Calculated properties

rutile GeO2, Os dopant on a Ge site, charge 0, spin 1, about D2h symmetry, nucleus: Os with 6 O at 1.95 to 1.97 Å, part of the defect and with the most spin
functional: PBEsol on HSE06 geometries
remark: transition-metal guests' couplings missed their lab check; much of the isotropic part may be the PAW potential's error; the PAW potential made test molecules' isotropic parts too large; the orbital term is left out, and may be large; the isotropic part lacks core polarization
A_iso(¹⁸⁹Os): -234 MHz

lone Si ad-atom on Au(100)
functional: transition-state theory on r2SCAN+rVV10
remark: this method missed its lab check on barriers
single-path hopping rate in the most favourable direction at 25 °C: 5.5e-06 s⁻¹
single-path hopping rate in the most favourable direction at 100 °C: 0.022 s⁻¹
single-path hopping rate in the most favourable direction at 250 °C: 290 s⁻¹
single-path hopping rate in the most favourable direction at 400 °C: 55000 s⁻¹

the gas-phase abstraction Ru(CH2CHCH2)2(cod) + OH → Ru(cyclo[CH2CH2CHCHCH2CHCHCH])(CH2CHCH2)2 + H2O, cod: 1,5-cyclooctadiene
functional: PW6B95-D3(BJ)//ωB97X-D3(BJ)
remark: the same calculation in ωB97M-V missed its lab check on transition metals' reaction enthalpies
298 K reaction enthalpy: -93.5 kJ mol⁻¹

an O vacancy in amorphous In-Ga-Sn-Zn oxide (In:Ga:Sn:Zn = 2:1:1:2)
functional: HISS
remark: a learned potential made the glass; leaves out levels buried in the valence band; some of its traps are shallow in r2SCAN, and may ionise in a larger cell
SD over sites of the filled KS defect level, q = 0: 0.39 eV

solution-phase oxidation by HO2⁻ of the Ge–Si linkage in GeH(OH)2–SiH3 (a cluster mimicking SiGe, with water as solvent), stepwise oxidative pathway, 1 M etchant, 3 added explicit waters
functional: LC-ωPBE-D3(BJ)/SMD//B3LYP-D4
remark: this method missed its lab check; ωB97M-V's barriers for Ge and SiGe are far above those from measured etch rates
Gibbs free energy of activation ΔG‡ at 25 °C for the greatest climb from the reactants or any previously reached minimum (whether or not on the path): 65.6 kJ mol⁻¹

oxidation of the Ge–Si bond in GeH3-SiH3 (a cluster model of SiGe) by aqueous H2O2 in the presence of F⁻, extra explicit H2O: 3, etchant: 1 M and preassociated, oxidation: multistep
functional: r2SCAN-D4/SMD//B3LYP-D4
remark: this method missed its lab check
Gibbs free energy change from the separated reactants to the product complex at 25 °C: -389.1 kJ mol⁻¹

bare Ta(110) facet, reaction Cl* + SiH3* → SiH3Cl (ligand's removal by a reducing agent's fragment; following SiH3Cl → SiH3* + Cl*; the grafted Si is bonded to four Ta of the surface), 1.23 nm² supercell
functional: rev-vdW-DF2//r2SCAN+rVV10
remark: not checked against measurements
reaction energy with products at infinite separation: 3.52 eV

β-Ga2O3 (C2/m), Ca on Ga's site next to Cl on O's site, charge +1, spin 1/2, on the O site with 3 Ga at a mean 1.91 Å and the Ga site with 6 O at a mean 2.00 Å, about C1 symmetry, nucleus: Ga with 6 O at 1.92 to 2.07 Å, 2.07 Å from the atom with the most spin
functional: PBEsol on HSE06 geometries
nuclear quadrupole coupling constant (NQCC) of gallium-69: 10.5 MHz
Voronoi spin population of the atom: -0.005 electrons

amorphous Ga-Zn oxide (Ga:Zn = 1:2), Zn atom (bonded to 4 O; 3.59 Å from the defect) at an O vacancy (charge 0; the missing O was bonded to 1 Ga and 3 Zn; nearest metals Zn at 1.4 Å, Ga at 1.7 Å, Zn at 1.9 Å, Zn at 2.4 Å and Zn at 3.4 Å)
functional: r2SCAN meta-GGA
remark: not checked against measurements; a learned potential made the glass; with the core hole its sign may differ
initial-state Zn 1s core-level shift (CLS) from the mean Zn binding energy in the defect-free film: 0.02 eV
Zn 1s BE shift (initial state only, same atom, defective minus pristine): -0.07 eV

hafnon (HfSiO4), P dopant on a Si site adjacent to a La dopant on a Hf site, charge -1, spin 1/2, about C1 symmetry, nucleus: O with 1 Si at 1.63 Å and 2 Hf at 2.11 to 2.26 Å, 3.21 Å from the atom with the most spin
functional: HSE06 hybrid DFT
remark: this charge is never the stable one
¹⁷O A_iso: -12.8 MHz
anisotropic ¹⁷O hyperfine coupling constant b (A∥ = a + 2b): -2.11 MHz
¹⁷O NQCC: -2.78 MHz
η_EFG: 0.89
Voronoi spin population of the atom: 0.026 electrons
local s-channel spin population (PAW-sphere projection): 0.001 electrons

non-crystalline In-Ga oxide of metal composition In:Ga = 3:1, Ga atom (bonded to 4 O; 2.26 Å from the defect) at an O vacancy (charge +2; the missing O was bonded to 2 In and 1 Ga; nearest metals Ga at 2.3 Å, In at 2.5 Å, In at 2.5 Å, Ga at 2.6 Å and In at 2.9 Å)
functional: r2SCAN meta-GGA
remark: such values missed their lab check; a learned potential made the glass
⁷¹Ga QCC (C_Q): 17.3 MHz
quadrupolar asymmetry: 0.57

gas-phase ion-pair formation e⁻ + MgCp(CF3) → MgCp⁺ + CF3⁻ + e⁻
functional: ωB97M-V//ωB97X-D3(BJ)
remark: not checked against measurements
thermochemical onset at 0 K: 7.74 eV

SiO2(101) (α-cristobalite, 4.9 single silanols/nm²), band of the Si-O stretch of OH bonded to Si (one mode per cell) at the reacting site after the step O-SiMe3* + InMe3 → O-InMe2* + SiMe4 (earlier: SiMe3(NMe2) binds at O-H and loses NMe2 as HNMe2), 1.6 nm² surface cell
functional: r2SCAN+rVV10
remark: the product may have lower forms
average length of the stretching bonds: 1.627 Å
Cartesian harmonic force constant k coupling the two atoms along their bond: 26.3 eV/Å²

a-InGaZnO (In:Ga:Zn = 5:1:6), O atom (of a hydroxyl; neighbours In at 2.18 Å (which has 5 O), In at 2.26 Å (6 O), In at 2.26 Å (6 O); H at 1.032 Å; 1.03 Å from the defect) at interstitial H (charge +1; as a hydroxyl; nearest metals In at 2.4 Å, Zn at 2.5 Å, In at 2.6 Å, In at 2.7 Å and In at 3.0 Å)
functional: r2SCAN with half a core hole
remark: such values missed their lab check; a learned potential made the glass
oxygen K-edge absorption threshold shift ΔE relative to the same atom in the absence of the defect: 1.35 eV
O K-edge absorption centroid shift relative to the same atom without the defect: 1.48 eV

non-crystalline In-Ga oxide of metal composition In:Ga = 1:5, O atom (neighbours Ga at 1.88 Å (which has 4 O), Ga at 1.88 Å (4 O), Ga at 1.94 Å (4 O); 2.22 Å from the defect) at an O vacancy (charge +2; the missing O was bonded to 2 In and 2 Ga; nearest metals Ga at 1.7 Å, Ga at 2.2 Å, In at 2.5 Å, In at 2.9 Å and Ga at 3.1 Å)
functional: LAK on r2SCAN geometries
remark: such values missed their lab check; a learned potential made the glass; includes a lasting rearrangement of the glass
¹⁷O quadrupole coupling constant (C_Q): 5.36 MHz
quadrupolar asymmetry: 0.46

β-Si3N4(0001) with 6.0 NH2 and 6.0 NH per nm², band of the antisymmetric deformation of CH3 bonded to C (mixed with the antisymmetric deformation of CH3 bonded to N; 3 modes per cell) at the reacting site before the step N-Hf(NH2)(NEtMe)2* + NH3 → N-Hf(NH2)2(NEtMe)* + HNEtMe (earlier: Hf(NEtMe)4 binds at N-H and loses NEtMe as HNEtMe, then NH3 replaces the grafted group's NEtMe with NH2, releasing HNEtMe), 1.5 nm² cell
functional: GGA-PBEsol
remark: not checked against measurements; rough, from few k-points
sum of the two in-plane components of the infrared intensity per cell: 4.3 km/mol

bixbyite In2O3 (Ia-3), F in an interstitial position adjacent to a Zn dopant on an In site, charge -1, spin 1/2, on the In site with 6 O at a mean 2.18 Å, about C1 symmetry, nucleus: O with 3 In at 2.11 to 2.17 Å and 1 Zn at 2.28 Å, 2.63 Å from the atom with the most spin
functional: r2SCAN on HSE06 geometries
remark: the sign means little, as η is near 1
¹⁷O NQCC: 0.77 MHz

1.4×10²¹ cm⁻³ Si-doped GaAlAs2 (P-4m2 host, Ga-site dopant fraction 12.5%), ordered alloy, neutral dopants in a periodic supercell, undoped r2SCAN lattice parameters, without SOC
functional: HSE06 on r2SCAN geometries
remark: not checked against measurements
change in VBM energy due to doping, with the host atom cores as reference: -0.089 eV
Bloch character retained by the valence band edge: 97 %
Si contribution to the valence band maximum: 0.7 %
shift of the conduction band minimum on doping, referenced to the host atomic cores: -0.213 eV
CBM spectral weight: 95 %
projection of the CBM state onto Si: 7.9 %

CH3CH2OH(ad) → CH3CH2O(ad) + H(ad) on Cp/Ir(111) (Cp precoverage 1.9 × 10¹⁴ cm⁻²), supercell area of 1.61 nm²
functional: rev-vdW-DF2
remark: this method missed its lab check on clean surfaces' barriers; the layer has a lower arrangement that the search missed; any barrier to entering the layer is left out
transition-state energy referenced to the vapour-phase reactant: -0.03 eV

an extra Co atom in organosilicate glass (SiCOH) with CH2 as a quarter of its bridges, mean over cells' lowest sites
functional: HSE06 on r2SCAN geometries
remark: not checked against measurements; the glass is a bond-switching model
(2+/+) CTL above the VBM: 1.52 eV
(+/0) CTL above the VBM: 3.46 eV
(0/-) CTL above the VBM: 4.65 eV

c-BN, N antisite on the B site, charge -1, Cs symmetry, atom: the defect's N, with 2 N as neighbours
functional: PBEsol at r2SCAN's lattice
highest single-atom vibrational wavenumber with all other atoms frozen: 814 cm^-1

SiH2I2* → SiH2I* + I* on Mo(110)
functional: harmonic transition-state theory on rev-vdW-DF2
remark: this method missed its lab check on barriers; it probably has a faster way to split; no saddle, as the path falls straight to the products; a reactant or product has no intact minimum; further bonds break past the saddle
base-10 logarithm of the per-site reverse rate constant in s⁻¹ at 300 °C and unit coverages: -17.3

gas-phase dissociation SbH2(NEt2) → SbH(NEt2) + H
functional: CCSD(T)//ωB97X-D3(BJ)
remark: not checked against measurements
BDE at 0 K: 2.62 eV

Al1 As4 In3 (P-43m), Mn dopant on an Al site, atomically ordered alloy, growth limit most favourable to defect formation, manganese and aluminum chemical potentials of -1.04 and -1.22 eV, respectively, measured from the elements
functional: r2SCAN+rVV10 with HSE06 band edges
remark: not checked against measurements
charge-state -1 formation energy (EF at the VB maximum): 1.34 eV
ΔHf (EF = E_VBM + Eg/2): 0.82 eV